ZrTiMn4, (10-10) thin film, roughly 12 Å in thickness, outermost Mn sites occupied by Co
functional: DFT (PBEsol)
remark: doubtful
work function: 3.8 eV

orthorhombic In2Te(100) slab (space group Cmcm), 4.3-Å-thick slab
functional: DFT (LDA)
work function: 4.6 eV

MnSnSe4 (space group C2/m), sheet, 1 layer
functional: r2SCAN+rVV10
remark: doubtful
work function: 5.9 eV

tetragonal Hf4CoP(101) slab (space group P4/mcc), 8.1-Å-thick slab
functional: DFT (PBEsol)
work function: 3.7 eV

PtGaAl4 (space group I41/amd), (110) surface, 4.2 Å film
functional: hybrid DFT (HSE06)
work function: 4.5 eV

Ruddlesden-Popper Sr3Fe2O6(101) slab (space group I4/mmm), 11.2-Å-thick slab
functional: r2SCAN+rVV10
remark: not the ground state
work function: 3.2 eV

orthorhombic SrCaInN(001) slab (space group Cmcm), 7.4-Å-thick slab
functional: DFT (PBEsol)
work function: 3.1 eV

tetragonal RuAl2(101) slab (space group I4/mmm), 14.6-Å-thick slab
functional: SCAN
work function: 4.4 eV

cubic HfRhCoGa(110) slab (space group F-43m), 8.6-Å-thick slab
functional: DFT (r2SCAN)
remark: doubtful
work function: 4.2 eV

cubic Cr2Al3(110) slab (space group P4132), 9.1-Å-thick slab
functional: DFT (r2SCAN)
work function: 4.2 eV

BaNiGe (space group Pnma), (100) surface, 11.7 Å film
functional: DFT (r2SCAN)
work function: 2.7 eV

tetragonal V2Au3(110) slab (space group P4/nmm), 7.0-Å-thick slab
functional: DFT (r2SCAN)
remark: not the ground state; doubtful
work function: 4.6 eV

monoclinic Co2SnGe(001) slab (space group P21/c), 5.4-Å-thick slab
functional: HISS
remark: doubtful
work function: 4.5 eV

hexagonal TiPo(11-20) slab (space group P63/mmc), 3.7-Å-thick slab
functional: DFT (PBEsol)
work function: 3.8 eV

WMo2Cr (space group P4/mmm), (110) surface, 4.3 Å film
functional: DFT (PBEsol)
work function: 4.6 eV

hexagonal Y6PdBi2(10-10) slab (space group P-62m), 21.7-Å-thick slab
functional: DFT (r2SCAN)
work function: 3.0 eV

rhombohedral Sc2PAs(11-20) slab (space group R-3m), 9.4-Å-thick slab
functional: r2SCAN+D3(BJ)+SOC
work function: 4.3 eV

YMn6Ge6 (space group P6/mmm), (10-11) surface, 11.6 Å film
functional: DFT (r2SCAN)
work function: 4.4 eV

monoclinic MoIr5(010) slab (space group C2/m), 3.8-Å-thick slab
functional: r2SCAN+D3(BJ)-ATM
work function: 5.4 eV

tetragonal TaPt(101) slab (space group P4/mmm), 18.4-Å-thick slab
functional: DFT (LDA)
work function: 5.1 eV

tetragonal Ta2WC3(001) slab (space group I4/mmm), 6.6-Å-thick slab
functional: hybrid DFT (HSE06)
remark: doubtful
work function: 3.5 eV

orthorhombic In2BiTe(010) slab (space group Cmcm), 8.9-Å-thick slab
functional: DFT (PBEsol)
work function: 4.7 eV

monoclinic Ca3N2(001) slab (space group C2/m), 15.1-Å-thick slab
functional: r2SCAN+D4
work function: 2.5 eV

AuAg6Zn2, (110) thin film, thickness: approx. 11 Å, indexing: ordered cell, substitution: Pd for outermost Ag
functional: DFT (LDA)
remark: doubtful: the cells may differ in a second way, such as a distortion that only some of them made, so their differences needn't come from the stated change
work function: 5.0 eV

rhombohedral PtCu6(10-11) slab (space group R-3m), 6.9-Å-thick slab
functional: DFT (r2SCAN)
work function: 4.4 eV

YTi2Al4 (space group I4/mmm), (100) surface, 6.8 Å film
functional: DFT (PBEsol)
work function: 4.4 eV

orthorhombic Hf3Rh2CuGaAl2(010) slab (space group Amm2), 12.4-Å-thick slab
functional: DFT (LDA)
work function: 4.0 eV

hexagonal HfCuZn(11-20) slab (space group P-6m2), 8.6-Å-thick slab
functional: DFT (r2SCAN)
work function: 4.5 eV

Ir3Rh, (111) thin film, with a thickness of about 9 Å
functional: DFT (PBEsol)
work function: 5.5 eV

hexagonal Pt2Cu(0001) slab (space group P63/mmc), 13.2-Å-thick slab
functional: DFT (PBEsol)
work function: 5.8 eV

tetragonal LaIrGa3(100) slab (space group I4mm), 4.3-Å-thick slab
functional: DFT (PBEsol)
work function: 3.8 eV

tetragonal Pt2Au(110) slab (space group I4/mmm), 4.0-Å-thick slab
functional: DFT (r2SCAN)
work function: 5.7 eV